Calculated properties

We ran rev-vdW-DF2 on the reaction Ta(N(CH3)2)3(NH2)* + H* → Ta(N(CH3)2)2(NH2)* + HN(CH3)2* on N-terminated ε-TaN(10-11) and found that its Ta-N bond length in the transition state (breaking bond) is 2.54 Å, its r(N···H) of the newly forming bond in the transition structure is 1.21 Å, its magnitude of the imaginary vibrational wavenumber at the saddle point, slab kept rigid is 374 1/cm, its q_Bader(ads) at the TS is -0.11 e and its zero-point energy correction to the forward activation energy is -0.03 eV.